Compound  System  Functional  Remark  Result
isolated neutral Ni–Ta atom pair  most stable electronic state found, E = 0 for the dissociated atoms  scalar-relativistic LDA  not checked against measurements  interaction energy at a separation of 0.8 Å 387.4 eV; interaction energy at a separation of 0.9 Å 221.4 eV
isolated neutral Co–Ba atom pair  most stable electronic state found, E = 0 for the dissociated atoms  scalar-relativistic ωB97M-V  not checked against measurements  interaction energy at a separation of 0.7 Å 688.0 eV; interaction energy at a separation of 0.8 Å 409.6 eV; interaction energy at a separation of 0.9 Å 243.2 eV; interaction energy at a separation of 1 Å 145.5 eV; interaction energy at a separation of 1.1 Å 88.29 eV; interaction energy at a separation of 1.2 Å 54.07 eV
isolated neutral He–Ba atom pair  most stable electronic state found, E = 0 for the dissociated atoms  scalar-relativistic MP2  not checked against measurements  interaction energy at a separation of 0.8 Å 70.62 eV; interaction energy at a separation of 0.9 Å 47.35 eV; interaction energy at a separation of 1 Å 32.83 eV; interaction energy at a separation of 1.1 Å 23.35 eV; interaction energy at a separation of 1.2 Å 16.86 eV; interaction energy at a separation of 1.3 Å 12.23 eV
isolated neutral Ca–Hf atom pair  most stable electronic state found, E = 0 for the dissociated atoms  scalar-relativistic MP2  not checked against measurements  interaction energy at a separation of 0.45 Å 2627.6 eV; interaction energy at a separation of 0.5 Å 1873.2 eV; interaction energy at a separation of 0.6 Å 1024.1 eV; interaction energy at a separation of 0.7 Å 598.5 eV; interaction energy at a separation of 0.8 Å 358.0 eV; interaction energy at a separation of 0.9 Å 219.2 eV
isolated neutral Be–Se atom pair  most stable electronic state found, E = 0 for the dissociated atoms  scalar-relativistic CCSD(T)  not checked against measurements  interaction energy at a separation of 0.8 Å 68.26 eV; interaction energy at a separation of 0.9 Å 44.82 eV; interaction energy at a separation of 1 Å 29.51 eV; interaction energy at a separation of 1.1 Å 18.77 eV; interaction energy at a separation of 1.2 Å 11.12 eV; interaction energy at a separation of 1.3 Å 5.782 eV
isolated neutral La–Os atom pair  most stable electronic state found, E = 0 for the dissociated atoms  scalar-relativistic ωB97M-V  not checked against measurements  interaction energy at a separation of 0.9 Å 513.0 eV; interaction energy at a separation of 1 Å 315.3 eV
an isolated pair of neutral N and Cu atoms  lowest electronic state found, relative to the separate atoms  scalar-relativistic CCSD(T)  not checked against measurements  interaction energy at a separation of 1.5 Å -0.572 eV
an isolated pair of neutral Co and Pb atoms  lowest electronic state found, relative to the separate atoms  scalar-relativistic ωB97M-V  not checked against measurements; lacks spin-orbit coupling, which matters here  interaction energy at a separation of 1 Å 190.6 eV; interaction energy at a separation of 1.1 Å 122.9 eV; interaction energy at a separation of 1.2 Å 79.50 eV; interaction energy at a separation of 1.3 Å 51.51 eV; interaction energy at a separation of 1.4 Å 33.42 eV; interaction energy at a separation of 1.5 Å 21.57 eV
isolated neutral Ca–Fe atom pair  most stable electronic state found, E = 0 for the dissociated atoms  scalar-relativistic LDA  not checked against measurements  interaction energy at a separation of 1.1 Å 32.45 eV; interaction energy at a separation of 1.2 Å 18.35 eV; interaction energy at a separation of 1.3 Å 9.664 eV; interaction energy at a separation of 1.4 Å 4.568 eV; interaction energy at a separation of 1.5 Å 1.752 eV; interaction energy at a separation of 1.6 Å -0.006 eV
isolated neutral B–P atom pair  most stable electronic state found, E = 0 for the dissociated atoms  scalar-relativistic ωB97M-V  not checked against measurements  interaction energy at a separation of 0.3 Å 837.0 eV; interaction energy at a separation of 0.35 Å 586.7 eV; interaction energy at a separation of 0.4 Å 418.6 eV; interaction energy at a separation of 0.45 Å 304.3 eV; interaction energy at a separation of 0.5 Å 225.5 eV; interaction energy at a separation of 0.6 Å 131.3 eV
isolated neutral Ne–Pt atom pair  most stable electronic state found, E = 0 for the dissociated atoms  scalar-relativistic r2SCAN  not checked against measurements; lacks spin-orbit coupling, which matters here  interaction energy at a separation of 2.6 Å 0.066 eV; interaction energy at a separation of 2.8 Å 0.023 eV
isolated neutral O–Hf atom pair  most stable electronic state found, E = 0 for the dissociated atoms  scalar-relativistic Hartree-Fock  not checked against measurements  interaction energy at a separation of 0.5 Å 845.5 eV; interaction energy at a separation of 0.6 Å 462.5 eV; interaction energy at a separation of 0.7 Å 257.3 eV
an isolated pair of neutral Ge and Hf atoms  lowest electronic state found, relative to the separate atoms  scalar-relativistic MP2  not checked against measurements; lacks spin-orbit coupling, which matters here  interaction energy at a separation of 1.8 Å 2.296 eV; interaction energy at a separation of 2.2 Å -2.999 eV
isolated neutral Br–Xe atom pair  most stable electronic state found, E = 0 for the dissociated atoms  scalar-relativistic PBE0  not checked against measurements  interaction energy at a separation of 2.2 Å 3.046 eV; interaction energy at a separation of 2.4 Å 1.276 eV; interaction energy at a separation of 2.6 Å 0.441 eV; interaction energy at a separation of 2.8 Å 0.082 eV; interaction energy at a separation of 3 Å -0.049 eV
isolated neutral Li–Ag atom pair  most stable electronic state found, E = 0 for the dissociated atoms  scalar-relativistic CCSD(T)  not checked against measurements  interaction energy at a separation of 0.8 Å 68.83 eV; interaction energy at a separation of 0.9 Å 43.10 eV; interaction energy at a separation of 1 Å 26.92 eV; interaction energy at a separation of 1.1 Å 16.81 eV; interaction energy at a separation of 1.2 Å 10.47 eV; interaction energy at a separation of 1.3 Å 6.421 eV
isolated neutral O–Bi atom pair  most stable electronic state found, E = 0 for the dissociated atoms  scalar-relativistic MP2  not checked against measurements  interaction energy at a separation of 0.3 Å 4210.0 eV; interaction energy at a separation of 0.35 Å 2848.1 eV; interaction energy at a separation of 0.4 Å 2004.1 eV; interaction energy at a separation of 0.45 Å 1449.8 eV; interaction energy at a separation of 0.5 Å 1066.8 eV; interaction energy at a separation of 0.6 Å 598.8 eV
isolated neutral Se–Au atom pair  most stable electronic state found, E = 0 for the dissociated atoms  scalar-relativistic CCSD(T)  not checked against measurements  interaction energy at a separation of 1.1 Å 136.8 eV; interaction energy at a separation of 1.2 Å 85.04 eV; interaction energy at a separation of 1.3 Å 52.84 eV; interaction energy at a separation of 1.4 Å 32.49 eV; interaction energy at a separation of 1.5 Å 19.46 eV; interaction energy at a separation of 1.6 Å 11.07 eV
isolated neutral Ni–Cs atom pair  most stable electronic state found, E = 0 for the dissociated atoms  scalar-relativistic MP2  not checked against measurements  interaction energy at a separation of 0.45 Å 3114.1 eV; interaction energy at a separation of 0.6 Å 1213.7 eV; interaction energy at a separation of 0.7 Å 715.3 eV; interaction energy at a separation of 0.8 Å 429.6 eV; interaction energy at a separation of 0.9 Å 256.9 eV; interaction energy at a separation of 1 Å 154.9 eV
isolated neutral Ta–Bi atom pair  most stable electronic state found, E = 0 for the dissociated atoms  scalar-relativistic ωB97M-V  not checked against measurements; lacks spin-orbit coupling, which matters here  interaction energy at a separation of 2 Å 3.449 eV; interaction energy at a separation of 2.2 Å -0.309 eV; interaction energy at a separation of 2.4 Å -1.584 eV
isolated neutral Mg–Sr atom pair  most stable electronic state found, E = 0 for the dissociated atoms  scalar-relativistic ωB97M-V  not checked against measurements  interaction energy at a separation of 1.1 Å 70.98 eV; interaction energy at a separation of 1.2 Å 50.92 eV; interaction energy at a separation of 1.3 Å 36.40 eV; interaction energy at a separation of 1.4 Å 26.26 eV; interaction energy at a separation of 1.5 Å 19.28 eV; interaction energy at a separation of 1.6 Å 14.48 eV
isolated neutral P–Zn atom pair  most stable electronic state found, E = 0 for the dissociated atoms  scalar-relativistic PBE0  not checked against measurements  interaction energy at a separation of 1.8 Å 1.239 eV; interaction energy at a separation of 2 Å 0.122 eV; interaction energy at a separation of 2.2 Å -0.307 eV
an isolated pair of neutral Li and Cs atoms  lowest electronic state found, relative to the separate atoms  scalar-relativistic ωB97M-V  not checked against measurements  interaction energy at a separation of 2.4 Å 0.578 eV; interaction energy at a separation of 2.6 Å 0.101 eV; interaction energy at a separation of 2.8 Å -0.252 eV; interaction energy at a separation of 3 Å -0.495 eV
isolated neutral H–Si atom pair  most stable electronic state found, E = 0 for the dissociated atoms  scalar-relativistic ωB97M-V  not checked against measurements  interaction energy at a separation of 0.6 Å 34.68 eV; interaction energy at a separation of 0.7 Å 20.49 eV; interaction energy at a separation of 0.8 Å 11.33 eV; interaction energy at a separation of 0.9 Å 5.459 eV; interaction energy at a separation of 1 Å 1.751 eV; interaction energy at a separation of 1.1 Å -0.550 eV
isolated neutral In–Tl atom pair  most stable electronic state found, E = 0 for the dissociated atoms  scalar-relativistic CCSD(T)  not checked against measurements; lacks spin-orbit coupling, which matters here  interaction energy at a separation of 2 Å 3.962 eV; interaction energy at a separation of 2.2 Å 0.989 eV; interaction energy at a separation of 2.4 Å -0.305 eV; interaction energy at a separation of 2.6 Å -0.810 eV
isolated neutral Fe–Pb atom pair  most stable electronic state found, E = 0 for the dissociated atoms  scalar-relativistic LDA  not checked against measurements  interaction energy at a separation of 0.35 Å 7623.2 eV; interaction energy at a separation of 0.4 Å 5201.4 eV; interaction energy at a separation of 0.45 Å 3676.1 eV; interaction energy at a separation of 0.5 Å 2659.9 eV; interaction energy at a separation of 0.6 Å 1427.1 eV; interaction energy at a separation of 0.7 Å 795.7 eV
isolated neutral Ni–Ga atom pair  most stable electronic state found, E = 0 for the dissociated atoms  scalar-relativistic ωB97M-V  not checked against measurements  interaction energy at a separation of 2 Å -1.314 eV
isolated neutral Li–Os atom pair  most stable electronic state found, E = 0 for the dissociated atoms  scalar-relativistic MP2  not checked against measurements  interaction energy at a separation of 0.125 Å 9473.2 eV; interaction energy at a separation of 0.15 Å 6738.2 eV; interaction energy at a separation of 0.2 Å 3715.5 eV; interaction energy at a separation of 0.25 Å 2257.6 eV; interaction energy at a separation of 0.3 Å 1476.3 eV; interaction energy at a separation of 0.35 Å 1009.4 eV
isolated neutral Fe–Ba atom pair  most stable electronic state found, E = 0 for the dissociated atoms  scalar-relativistic PBE0  not checked against measurements  interaction energy at a separation of 2.2 Å 0.135 eV
isolated neutral N–Mg atom pair  most stable electronic state found, E = 0 for the dissociated atoms  scalar-relativistic LDA  not checked against measurements  interaction energy at a separation of 0.07 Å 10901.4 eV; interaction energy at a separation of 0.1 Å 6473.3 eV; interaction energy at a separation of 0.125 Å 4541.7 eV; interaction energy at a separation of 0.15 Å 3347.8 eV; interaction energy at a separation of 0.2 Å 2027.0 eV; interaction energy at a separation of 0.25 Å 1334.6 eV
isolated neutral Be–Lu atom pair  most stable electronic state found, E = 0 for the dissociated atoms  scalar-relativistic ωB97M-V  not checked against measurements  interaction energy at a separation of 0.15 Å 8513.2 eV; interaction energy at a separation of 0.2 Å 4703.3 eV; interaction energy at a separation of 0.25 Å 2842.7 eV; interaction energy at a separation of 0.3 Å 1845.9 eV; interaction energy at a separation of 0.35 Å 1256.3 eV; interaction energy at a separation of 0.4 Å 878.5 eV
isolated neutral Cl–Y atom pair  most stable electronic state found, E = 0 for the dissociated atoms  scalar-relativistic MP2  not checked against measurements  interaction energy at a separation of 1.4 Å 23.54 eV; interaction energy at a separation of 1.5 Å 14.14 eV; interaction energy at a separation of 1.6 Å 7.576 eV; interaction energy at a separation of 1.8 Å -0.210 eV; interaction energy at a separation of 2 Å -3.819 eV; interaction energy at a separation of 2.2 Å -5.230 eV
isolated neutral Si–Sc atom pair  most stable electronic state found, E = 0 for the dissociated atoms  scalar-relativistic r2SCAN  not checked against measurements  interaction energy at a separation of 0.15 Å 10319.1 eV; interaction energy at a separation of 0.2 Å 5910.4 eV; interaction energy at a separation of 0.25 Å 3736.7 eV; interaction energy at a separation of 0.3 Å 2565.3 eV; interaction energy at a separation of 0.35 Å 1791.9 eV; interaction energy at a separation of 0.4 Å 1259.1 eV